HSE06 ΔSCF on r2SCAN+rVV10 geometries run on hydroxylated anatase TiO2(001) surface (4.7 terminal OH/nm²), Ti atom (in Cl2HOTi; bonded to O and 2 Cl, and to 2 O of the surface) of the adsorbed product of the step O-TiCl3* + H2O → O-TiCl2(OH)* + HCl (earlier: TiCl4 binds at O-H and loses Cl as HCl), 0.78 nm⁻² coverage (remark: not checked against measurements; the real surface's full reconstruction is left out; the product may have lower forms; less sure for a transition metal in a compound) finished: XPS chemical shift of Ti 2p3/2 vs. Ti bonded to 4 Cl in TiCl4(g) = -1.48 eV